First-principles data

DFT-r2SCAN run on Co5Ni3Cu2 (space group Amm2) finished: net spin moment = 1.10 μ_B/atom
DFT-PBEsol run on ZrTaAg8 (space group C2/m) finished: softest optical mode frequency at q = 0 (negative if unstable) = 51.25 cm^-1